Computed values

Crystal	System	Theory	Remark	Shortest Ru-Ta distance from the solute [Å]	Shortest Ru-Mo distance from the solute [Å]	Bader charge of the Ru solute [e]	Voronoi volume of the Ru solute [Å³]
ruthenium at the coincidence-lattice interface between Mo(110) and bcc Ta(110)	lowest-energy site, 1 solute per 0.63 nm², 9:8 coincidence of surface cells, 19.5° rotation, Ta strained 1.1% and 1.1%	r²SCAN	an idealized interface, with no sites tried inside the Ta; an atom of the conductor has entered the other material	2.60	2.68	-1.33	16.2